initially clean Mo(100) with 15.2 S atoms added per nm², recoil ejection of S from the surface, single trajectory, topmost S bonded to 3 Mo atoms of the slab and given 6.365 eV of kinetic energy along the outward normal, 0.79 nm² supercell, T = 0 K by r2SCAN molecular dynamics → S restoring force (t = 8.87 fs) 4.03 eV/Å, S restoring force (t = 19.84 fs) 3.83 eV/Å, S restoring force (t = 35.14 fs) 1.85 eV/Å, S restoring force (t = 56.75 fs) 0.81 eV/Å, S restoring force (t = 82.22 fs) 0.39 eV/Å